Computed values

According to ωB97X-D3(BJ), the gas-phase TS for protolytic formation of BCl2I from BCl3 and HI with release of HCl (via the spin-singlet route) has a H-Cl distance (forming bond) of 1.57 Å and a H-Cl Mayer bond order (forming bond) of 0.43.